Calculated properties

crystal  symmetry  case  functional  remark  result
zirconium titanate  No. 109  at 9 GPa  revTPSS  -  hole effective mass (harmonic mean over directions) 1.891 m_0
C18H12N4  P-1  -  rVV10  doubtful  hole effective mass (harmonic mean over directions) 0.747 m_0
I6 Na2 Rb1 Tl3  No. 12  -  r2SCAN  -  hole effective mass (harmonic mean over directions) 0.823 m_0
Ba4 Hf3 O10  No. 139  -  r2SCAN  doubtful  hole effective mass (harmonic mean over directions) 1.568 m_0
K4CuAgSbBi  Cm  +1.5% uniaxial strain along [001], other dimensions held  EV93  -  hole effective mass (harmonic mean over directions) 1.507 m_0
Hg1 S2 Te1 Zn2  No. 119  at 1.5 GPa  LMBJ  -  hole effective mass (harmonic mean over directions) 0.361 m_0
Ag1 Bi3 O6  No. 10  on the lattice of CuBi3O6  PBEsol  doubtful  hole effective mass (harmonic mean over directions) 3.443 m_0
C3 Se2  No. 64  on the lattice of C3S2  rev-vdW-DF2  -  hole effective mass (harmonic mean over directions) 0.461 m_0
Pb5 S1 Te5 Zn1  No. 156  -  r2SCAN-L  -  hole effective mass (harmonic mean over directions) 1.175 m_0
chalcopyrite silver aluminum telluride  -  -3% biaxial strain in the (100) plane  PBEsol  -  hole effective mass (harmonic mean over directions) 0.238 m_0; E(ε) − E(0) 9.565 meV/atom; average in-plane stress (tensile positive) -1.689 GPa
Cs2 Pb1 Se6 Sn1  No. 1  +2% biaxial strain in the (001) plane  PBEsol  -  hole effective mass (harmonic mean over directions) 1.739 m_0; E(ε) − E(0) 1.603 meV/atom; average in-plane stress (tensile positive) 0.376 GPa
Cs1 Cu2 P1  No. 141  at 0.5 GPa  PBEsol  doubtful  hole effective mass (harmonic mean over directions) 0.770 m_0
Bi2 Cu1 K1 O2 Se2  No. 115  -  HSE06  doubtful  hole effective mass (harmonic mean over directions) 0.659 m_0
C8H12  No. 15  -  rVV10  doubtful  hole effective mass (harmonic mean over directions) 4.826 m_0
Ag1 Au1 K2 Rb2 Sb2  No. 6  -  r2SCAN  doubtful  hole effective mass (harmonic mean over directions) 1.539 m_0
C5Cl3MnO5Sn  P21/c  -  HSEsol  doubtful  hole effective mass (harmonic mean over directions) 6.709 m_0
Nb2MoO8  Cmm2  on the lattice of V2MoO8  PBEsol  doubtful  hole effective mass (harmonic mean over directions) 2.130 m_0
carbon diselenide  No. 136  at 3 GPa  r2SCAN+D3(BJ)  doubtful  hole effective mass (harmonic mean over directions) 0.539 m_0
PbBi2Ta2O9  I4/mmm  -  WC  -  hole effective mass (harmonic mean over directions) 0.844 m_0
Au1 Bi1 Cs2  No. 63  -  r2SCAN  -  hole effective mass (harmonic mean over directions) 1.355 m_0; arithmetic mean of the Voigt and Reuss shear moduli 4.14 GPa; polycrystalline Young's modulus (Hill) 11.20 GPa; ν_VRH 0.352; polycrystalline longitudinal sound velocity 1.707 km s⁻¹
Ba1 Ca4 Se2 Te3  No. 8  +2.4% biaxial strain in the (010) plane  r2SCAN+D4  -  hole effective mass (harmonic mean over directions) 0.411 m_0; E(ε) − E(0) 9.027 meV/atom; average in-plane stress (tensile positive) 1.845 GPa
2H-MoTe2  P63/mmc  +1.5% biaxial strain in the (11-20) plane, other dimensions held  LDA  -  hole effective mass (harmonic mean over directions) 1.524 m_0; E(ε) − E(0) 3.366 meV/atom; average in-plane stress (tensile positive) 1.466 GPa
As2 Cd1 Na4  No. 166  -  r2SCAN  -  hole effective mass (harmonic mean over directions) 0.704 m_0
Pb4SnS4Te  I4mm  -0.5% uniaxial strain along [100]  r2SCAN  doubtful  hole effective mass (harmonic mean over directions) 0.340 m_0
Cl8 Hg2 In2 Pd1  No. 12  -  r2SCAN+rVV10  doubtful  hole effective mass (harmonic mean over directions) 1.103 m_0
β-zinc pyrovanadate  No. 12  +5.4% shear strain between [010] and [100]  GLLB-SC  -  hole effective mass (harmonic mean over directions) 2.245 m_0
Al1 H6 Li1 Rb2  No. 225  -  PBEsol  -  hole effective mass (harmonic mean over directions) 0.602 m_0; median of the energy distribution of optical transitions 6.319 eV
C6H9AlF3NO  P21/c  -  rVV10  doubtful: two programs disagree under rVV10  hole effective mass (harmonic mean over directions) 4.365 m_0
Cu1 Te2 Y1  No. 12  -  LDA  -  hole effective mass (harmonic mean over directions) 0.258 m_0
MgIn2O4  Cmce  -  LAK  -  hole effective mass (harmonic mean over directions) 0.775 m_0
Ga5 La3 O14 Sn1  No. 150  -1% biaxial strain in the (0001) plane  r2SCAN  -  hole effective mass (harmonic mean over directions) 3.164 m_0; E(ε) − E(0) 2.086 meV/atom; average in-plane stress (tensile positive) -2.164 GPa
As1 C1 F5 N2 O1 Te2  No. 14  -  N12  doubtful  hole effective mass (harmonic mean over directions) 3.682 m_0